Computed values

1. Si(100)(2×1) with two H atoms per dimer (one on each Si), etch step (*Si)2(*SiH)SiF + HF(g) → (*Si)(*SiH)SiF2 + *SiH (HF breaking the Si-Si back bond; doped with As; As in place of a subsurface Si, two bonds from the site), 1.18 nm² supercell: HSE06-D3(BJ)//r²SCAN+rVV10 (remark: a state is metallic, and so sensitive to the k-mesh; its electronic state is in doubt; its k-points omit Γ, so the gap may be too wide) calculated gap of the thin slab with its surface states (before the step) 0.00 eV, calculated gap of the thin slab with its surface states (at the transition state) 0.00 eV
2. dehydrated a-SiO2 (strained, exposed Si sites, 1.4 free OH nm⁻²), C atom (in C2H4; bonded to 2 H and C, and to Si of the surface) of reacted C2H4 (inserted into a surface Si-O bond), adsorbed at a surface density of 0.69 × 10¹⁴ per cm²: PBEsol ΔSCF on r²SCAN+rVV10 geometries (remark: its lab check passed, but had no case like this; one small patch, and a learned potential made the glass; the surface is metastable, as it has a lower form; other products may be lower) core-level C 1s binding energy (from the vacuum level of the adsorbate-free surface, calibrated to one measured line) 290.47 eV